DFT-HSE06 run on •N≡Si2Ga dangling bond with an added F, near the interface of Si3N4 on polar-face Al0.25Ga0.75N, interface 1, a-Si3N4 on the metal face of Al0.25Ga0.75N(0001), 1.3 Å into the Si3N4 (remark: one site in one model; the site was built around H, so may be tight; a lower structure may be missing; the passivant also bonds to other atoms; not checked against measurements) finished: binding energy (positive if bound) relative to interstitial F 4.7 Å into the amorphous Si3N4 (Fermi level at the VBM of Al0.25Ga0.75N) = -0.61 eV